Ir(111) with one fcc-bound O atom per four top-layer Ir atoms (2×2 periodicity), surface Ir atom (bonded to 9 Ir, and to F of the adsorbate; 1.2 Å below the adsorbate-free surface's top heavy atom) beside reacted CF (split into CO (with O from the slab, on Ir) and F (on Ir)), adsorbate coverage of 0.98 per nm² | PBEsol ΔSCF on r2SCAN+rVV10 geometries (remark: its lab check passed, but had no case like this; other products may be lower) | Ir 4f7/2 XPS peak position on a Fermi-referenced binding-energy scale calibrated with one measured line: 61.03 eV | Ir 4f7/2 relative binding energy (substrate line set to zero): 0.22 eV